First-principles data

[r2SCAN] Ni7P4 in P-6m2: net magnetization = 0.00 μ_B/atom
[r²SCAN+U] NiZr4(PO4)6 in Pc: net magnetization = 0.06 μ_B/atom